The (10-1) surface of CoRhGe2 [P21] was studied in RPBE, where its RPBE adsorption energy of H equals 0.01 eV, its RPBE adsorption energy of S equals -0.85 eV and its DFT-RPBE ΔΔE_ads(H − S) equals 0.87 eV.
Within RPBE, a rhombohedral Fe₃CoSi₄(10-11) slab [R3] is found to have a RPBE adsorption energy of H of -0.15 eV, an E_ads of OH (RPBE) of -0.67 eV and a ΔE_H* − ΔE_OH* from RPBE of 0.52 eV.
Within RPBE, an orthorhombic K₂PdTl₂(010) slab [Cmce] (slab: large) (remark: relaxed again to a b axis 7% longer than its try's) is found to have a RPBE adsorption energy of H of 0.07 eV, an E_ads of CO (RPBE) of -0.69 eV and a ΔE_H* − ΔE_CO* from RPBE of 0.77 eV.
a monoclinic K₂CaSnO₄(31-1) slab [C2/m] was studied in RPBE (remark: relaxed again to a volume 8% larger than its try's), where its RPBE adsorption energy of H equals -0.12 eV.
Within RPBE, a monoclinic Mn₃Pd₅CuPb(001) slab [C2/m] is found to have a RPBE adsorption energy of H of -0.05 eV.
Within RPBE, a tetragonal SrRu₂Sb₂(001) slab [I4/mmm] (slab: large) is found to have a RPBE adsorption energy of H of 0.16 eV, an E_ads of CH₃ (RPBE) of 1.33 eV and a ΔE_H* − ΔE_CH₃* from RPBE of -1.17 eV.
Within RPBE, a CrB-type YGe(010) slab [Cmcm] (slab: large) is found to have a RPBE adsorption energy of H of -0.36 eV.
a hexagonal Cu₆As(0001) slab [P6₃/m] was studied in RPBE, where its RPBE adsorption energy of H equals -0.16 eV, its E_ads of CH₃ (RPBE) equals 1.05 eV and its ΔE_H* − ΔE_CH₃* from RPBE equals -1.21 eV.
The (001) surface of Ba20OTe19 [P-1] was studied in RPBE, where its RPBE adsorption energy of H equals 0.34 eV.
a tetragonal MnCoNiGa(100) slab [P4₂/mmc] was studied in RPBE, where its RPBE adsorption energy of H equals -0.67 eV, its RPBE adsorption energy of N equals -0.99 eV and its DFT-RPBE ΔΔE_ads(H − N) equals 0.31 eV.
a triclinic LaMo₆Se₄S₄(1-10) slab [P1] was studied in RPBE, where its RPBE adsorption energy of H equals 0.22 eV, its RPBE adsorption energy of N equals 0.76 eV and its DFT-RPBE ΔΔE_ads(H − N) equals -0.54 eV.
Within RPBE, an orthorhombic NiCu₄Zn(131) slab [Cmmm] (remark: relaxed again to a volume 8% larger than its try's) is found to have a RPBE adsorption energy of H of -0.38 eV.
The (001) surface of WNi5Cu3 [Pmm2] was studied in RPBE, where its RPBE adsorption energy of H equals -0.32 eV, its E_ads of OH (RPBE) equals -0.08 eV and its ΔE_H* − ΔE_OH* from RPBE equals -0.24 eV.
rhombohedral Ni₅Zn₃GaAs [R3m] was studied in RPBE (remark: −0.27 eV and −0.41 eV on other faces), where its RPBE adsorption energy of H equals -0.15 eV.
a tetragonal Ni₄Cu₄Al(301) slab [I4/mmm] was studied in RPBE, where its RPBE adsorption energy of H equals -0.45 eV, its E_ads of OH (RPBE) equals -0.20 eV and its ΔE_H* − ΔE_OH* from RPBE equals -0.25 eV.
Within RPBE, a tetragonal Fe₃Ni(110) slab [P4/mmm] (slab: large) is found to have a RPBE adsorption energy of H of -0.49 eV, a RPBE adsorption energy of N of -0.60 eV and a DFT-RPBE ΔΔE_ads(H − N) of 0.10 eV.
Within RPBE, a rhombohedral Ag₆Al₁₀B(01-12) slab [R3m] (slab: large) is found to have a RPBE adsorption energy of H of -0.02 eV, a RPBE adsorption energy of N of -1.16 eV and a DFT-RPBE ΔΔE_ads(H − N) of 1.14 eV.
a hexagonal MnGe(10-10) slab [P6₃/mmc] (slab: large) was studied in RPBE, where its RPBE adsorption energy of H equals -0.20 eV, its RPBE adsorption energy of N equals 0.57 eV and its DFT-RPBE ΔΔE_ads(H − N) equals -0.77 eV.
Within RPBE, a tetragonal Ni₃Cu₂Al₅(110) slab [P4/mmm] (slab: large) is found to have a RPBE adsorption energy of H of -0.21 eV, an E_ads of CH₃ (RPBE) of 1.04 eV and a ΔE_H* − ΔE_CH₃* from RPBE of -1.25 eV.
Within RPBE, a tetragonal Cu₂Cd₅InS₈(110) slab [P-42m] (slab: large) is found to have a RPBE adsorption energy of H of -0.79 eV, an E_ads of OH (RPBE) of 0.75 eV and a ΔE_H* − ΔE_OH* from RPBE of -1.54 eV.
Within RPBE, a monoclinic Ti₂TaPtC₂Bi(001) slab [P2/m] (slab: large) is found to have a RPBE adsorption energy of H of -0.01 eV.
a monoclinic FeCoSi₂(100) slab [P2₁] was studied in RPBE, where its RPBE adsorption energy of H equals 0.01 eV.
Within RPBE, orthorhombic ZrZnGa₂₂As₂₄ [Imm2] is found to have a RPBE adsorption energy of H of 0.24 eV.
The (100) surface of RhPd2As6 [P21/c] was studied in RPBE, where its RPBE adsorption energy of H equals 0.05 eV.
a cubic Zr₄C₃O(100) slab [Pm-3m] (slab: large) was studied in RPBE, where its RPBE adsorption energy of H equals 0.01 eV.
Within RPBE, a trigonal Ga₂Ti₄N₃(0001) slab [P-3m1] (slab: large) is found to have a RPBE adsorption energy of H of -0.26 eV.
The (0001) surface of Pt2Si3 [P63/mmc] (slab: large) was studied in RPBE, where its RPBE adsorption energy of H equals -0.46 eV, its E_ads of CO (RPBE) equals -0.44 eV and its ΔE_H* − ΔE_CO* from RPBE equals -0.02 eV.
Within RPBE, a triclinic In₂₇Bi₂₅O(001) slab [P1] is found to have a RPBE adsorption energy of H of -0.33 eV, an E_ads of OH (RPBE) of 0.21 eV and a ΔE_H* − ΔE_OH* from RPBE of -0.55 eV.
Within RPBE, a monoclinic FeCo₆Ge₃(001) slab [P2₁/m] is found to have a RPBE adsorption energy of H of -0.15 eV, a RPBE adsorption energy of N of 0.38 eV and a DFT-RPBE ΔΔE_ads(H − N) of -0.52 eV.
Within RPBE, a monoclinic Ni₂Cu₄Sn₅(112) slab [C2/c] (slab: large) is found to have a RPBE adsorption energy of H of -0.25 eV, a RPBE adsorption energy of S of -1.04 eV and a DFT-RPBE ΔΔE_ads(H − S) of 0.79 eV.
a tetragonal Hf₃Si₃As₂Te(001) slab [P4/nmm] was studied in RPBE, where its RPBE adsorption energy of H equals 0.50 eV, its E_ads of OH (RPBE) equals 1.40 eV and its ΔE_H* − ΔE_OH* from RPBE equals -0.90 eV.
an orthorhombic Sc₂Nb₅Ga₃Al₂₀(010) slab [Cmmm] (slab: large) was studied in RPBE, where its RPBE adsorption energy of H equals 0.11 eV, its RPBE adsorption energy of N equals -1.01 eV and its DFT-RPBE ΔΔE_ads(H − N) equals 1.12 eV.